According to one-shot HSE06 on r2SCAN+rVV10 orbitals and geometries, a free-standing (111) slab of monoclinic (P21/c) ZrO2 with 5 cation layers (at +3% biaxial strain, bare) (remark: not checked against measurements; the k-mesh can miss a band edge) has a mean electron affinity χ of the two faces, referenced to the bulk conduction band minimum of 2.54 eV.
According to one-shot HSE06 on r2SCAN+rVV10 orbitals and geometries, a self-supporting (100)-cut sheet of tetragonal anatase (I41/amd) TiO2 made up of 7 layers of cations (bare) (remark: not checked against measurements; one-shot gaps come out too wide in this compound; the k-mesh can miss a band edge) has an electron affinity E_vac − EC (avg. of both sides) of 3.88 eV and a theoretical energy gap (counting any surface states) of 4.16 eV.
According to one-shot HSE06 on r2SCAN+rVV10 orbitals and geometries, a free-standing (110) film of 8 cation layers cut from polar orthorhombic (Pca21) HfO2 (polar axis c, with 3 H2O taken up on each face per 36 Å² cell) (remark: not checked against measurements; sensitive to the arrangement of H; the k-mesh can miss a band edge) has a mean electron affinity χ of the two faces, referenced to the bulk conduction band minimum of 0.29 eV.
At the r2SCAN+rVV10 level, a free-standing (111) film of 3 cation layers cut from polar orthorhombic (Pca21) Hf0.5Zr0.5O2 (polar axis c, Hf and Zr in alternate planes, with 1 × (OH⁻ added on the positive face and H⁺ added on the negative face) per 45 Å² cell) (remark: not checked against measurements; sensitive to the arrangement of H; the k-mesh can miss a band edge) shows a χ (bulk CBM, P⁺ surface) of 2.44 eV and an E_vac − E_CBM(bulk) at the negative polar face of 2.01 eV.